Formula & Symmetry & System & Theory & Result & observed \\
\hline
AuAlS2 & R-3m & - & HSE06 & calculated direct band gap 3.055 eV & - \\
CdZn3Se2Te2 & Pm & -3.6% biaxial strain in the (010) plane & DD-r2SCANH & calculated direct band gap 1.774 eV & - \\
Ba2AgP & R-3m & on the lattice of Ba2AgAs & AM05 & calculated direct band gap 0.882 eV & - \\
AlSb & F-43m & at 2 GPa & PBEsol+D3(BJ) & calculated direct band gap 1.724 eV & AlSb (zincblende, F-43m) at ambient pressure: smallest direct gap 2.3 eV (0 K, at zone centre) \\
KNa2ZnH5 & Immm & - & PBEsol & calculated direct band gap 1.679 eV & - \\
Mg5ZnO6 & P4/mmm & +2% biaxial strain in the (001) plane & RS-DDH & calculated direct band gap 6.374 eV & - \\
RbInS2 & I4/mcm & - & HSE06 & calculated direct band gap 3.287 eV; hole conductivity effective mass (directional harmonic mean) 0.826 m0 & - \\
CaSiSeO6 & P312 & on the lattice of CaGeSeO6 & HSE06 & calculated direct band gap 5.044 eV & - \\
RbK2NaBr4 & P2/m & - & HSE06 & calculated direct band gap 5.270 eV; hole conductivity effective mass (directional harmonic mean) 1.347 m0; Voigt–Reuss–Hill shear modulus 7.86 GPa; modulus of elasticity (Hill average) 20.02 GPa; Voigt-Reuss-Hill Poisson ratio ν_VRH 0.273; longitudinal wave velocity of the polycrystalline aggregate 2.939 km s⁻¹ & - \\
Mg2MoO5 & Cmcm & - & r²SCAN & calculated direct band gap 2.420 eV & - \\
2H delafossite CuAlO2 & - & -1% biaxial strain in the (11-20) plane & LDA & calculated direct band gap 2.464 eV & - \\
BaCaCdO3 & Cmcm & - & TASK & calculated direct band gap 3.453 eV & - \\
Lu4S4TeSe & C2/m & - & PBEsol & calculated direct band gap 1.863 eV & - \\
InGa5BP7 & R3m & on the lattice of InGa5BAs7 & HSE06 & calculated direct band gap 0.636 eV & - \\
MgCd3S3Se & P3m1 & - & HSE06 & calculated direct band gap 2.042 eV & - \\
Mg3CdO4 & Imm2 & - & RS-DDH & calculated direct band gap 4.557 eV & - \\